First-principles data

hexagonal Kr (krypton) in No. 194
functional: r2SCAN+rVV10
total energy with respect to the face-centered cubic phase: 0.03 meV atom⁻¹

hcp Cu in P63/mmc
functional: RPA@r2SCAN
total energy with respect to the face-centered cubic phase: -16.20 meV atom⁻¹

Rh in Cmcm
functional: r2SCAN-L
remark: doubtful: it includes the strain energy of another functional's geometry
total energy with respect to the face-centered cubic phase: 97.92 meV atom⁻¹

hcp Ru in P63/mmc
functional: RPA@r2SCAN
total energy with respect to the face-centered cubic phase: -108.6 meV atom⁻¹

cubic Ni (nickel) in No. 229
functional: CHGNet 0.3.0 (machine-learned potential)
total energy with respect to the face-centered cubic phase: 76.98 meV atom⁻¹